First-principles data

SnSi3 (space group Pmmn), -2.25% biaxial strain in the (010) plane by GFN1-xTB (tight binding) => wavenumber of the lowest-lying optical phonon at the Brillouin zone centre (negative if imaginary) 54.39 cm^-1
monoclinic Pt5Pd (space group P2/m) by PBEsol => cell volume per atom 14.9 Å³ per atom
orthorhombic Ba4SrAu2S4O4 (space group Immm) by r2SCAN => formation energy per atom -1.75 eV atom⁻¹
Cu2FeCl4 (space group I-42m) by HSE06 => highest zone-center phonon frequency of the computed cell 325.4 cm^-1, maximum atom-resolved spin moment 3.593 Bohr magnetons
trigonal BAl3SbAs3 (space group P3m1) by HSE06 => cell volume per atom 22.1 Å³ per atom
trigonal ordered MoS0.5SeTe0.5 (space group P3m1) by r2SCAN+rVV10 => wavenumber of the lowest-lying optical phonon at the Brillouin zone centre (negative if imaginary) 22.61 cm^-1
tetragonal TaCoGe (space group P4/nmm), ε_[001] = -0.75%, uniaxial by PBEsol+DMFT => maximum long-time d-shell magnetic moment in the paramagnetic phase 0.127 Bohr magnetons, largest instantaneous d-shell magnetic moment 1.392 Bohr magnetons, mass enhancement m*/m 1.222
BaAl2GaSi (space group I4mm) by LDA+U => cell volume per atom 20.8 Å³ per atom
tetragonal Rh2FeGa (space group P4/mmm) by MACE-MPA-0 (machine-learned potential) => highest zone-center phonon frequency of the computed cell 253.4 cm^-1
ikunolite (Bi4S3) by PET-OMAD-S (machine-learned potential) => isotropic shear modulus μ (Hill approximation) 17.07 GPa, Young's modulus E in the Hill approximation 44.84 GPa, elastic stiffness constant C11 69.41 GPa, elastic stiffness constant C12 32.40 GPa, elastic stiffness constant C13 30.88 GPa, elastic stiffness constant C33 44.45 GPa
Au2HPS4 (space group P1) by r2SCAN => cell volume per atom 24.0 Å³ per atom
monoclinic SrCu2SiSe2Te2 (space group C2) by PET-MAD-S 1.6 (machine-learned potential) => isotropic shear modulus μ (Hill approximation) 16.86 GPa, Young's modulus E in the Hill approximation 43.20 GPa, VRH Poisson's ratio 0.281, longitudinal sound speed in the polycrystalline material 3.244 km/s, transverse sound velocity vt of the polycrystalline aggregate 1.790 km/s, Debye temperature derived from elastic moduli 200.8 K
BaTiO3 (space group Amm2) by B3PW91 => computed lowest direct bandgap 4.461 eV [expt.: BaTiO3 (P4mm): smallest direct gap = 3.05 eV (298 K, optical absorption)]
tetragonal V5Pd (space group P4/mmm), with the lattice vectors of Ti5Pd by r2SCAN => DOS within ~0.2 eV of EF 1.357 states/eV per atom
cubic Cs2LiIrCl6 (space group Fm-3m) by optB88-vdW => conduction-band effective mass 0.78 mₑ
MgZrIrCo (space group F-43m), +3% biaxial strain in the (110) plane, other dimensions held by MACE-MPA-0 (machine-learned potential) => wavenumber of the lowest-lying optical phonon at the Brillouin zone centre (negative if imaginary) 139.2 cm^-1
orthorhombic Sc2ZrIn (space group Pmmm) by PBEsol => formation energy per atom -0.24 eV atom⁻¹
orthorhombic TiW2C2 (space group Immm) by r2SCAN+rVV10 => DOS within ~0.2 eV of EF 0.391 states/eV per atom
orthorhombic indium orthoniobate (space group Pnc2), under biaxial strain of +1.2% in the (001) plane by r2SCAN => distance from oxygen to the furthest atom in its first coordination sphere 2.200 angstrom, perpendicular strain ε⊥ along the (001) normal -1.242 %
SrZn3Ag2 (space group P6/mmm) by SevenNet-0 (machine-learned potential) => formation energy per atom -0.23 eV atom⁻¹
orthorhombic ordered Hf0.75Ti0.25C (space group Pmmm) by LDA => cell volume per atom 11.5 Å³ per atom
monoclinic HgPb2I4 (space group C2/m) by SOGGA11 (remark: doubtful: it includes the strain energy of another functional's geometry) => formation energy per atom -0.49 eV atom⁻¹
monoclinic GaBr2I (space group C2/m), under 4 GPa by LDA (remark: without LO-TO splitting) => highest optical phonon frequency at Γ 321 cm^-1
A-type actinium sesquioxide, under 8 GPa by r2SCAN => total (electronic + ionic) dielectric constant 19.1
tetragonal ordered PbS0.8Se0.2 (space group I4/mmm) by r2SCAN => conduction-band effective mass 0.17 mₑ
Cd2SnGeP4 (space group I-4), +1.2% biaxial strain in the (100) plane by PBEsol (remark: without LO-TO splitting) => highest optical phonon frequency at Γ 355 cm^-1
Ca5Se4Te (space group I4/m) by HSE06+BSE => refractive index at 589 nm including excitonic effects 2.581
Mg3CdO4 (space group C2/m) by PBEsol => total (electronic + ionic) dielectric constant 13.8
cubic IrRhCuSi (space group F-43m) by PBEsol => cell volume per atom 12.5 Å³ per atom
rhombohedral ScAuF6 (space group R-3) by SevenNet-l3i5 (machine-learned potential) => cell volume per atom 14.8 Å³ per atom
trigonal K3Ta2BiO9 (space group P-3m1) by PBEsol => conduction-band effective mass 0.45 mₑ
rhombohedral Al5N2P3 (space group R3m), ε_[11-20] = -1.6%, uniaxial by r2SCAN (remark: without LO-TO splitting) => highest optical phonon frequency at Γ 751 cm^-1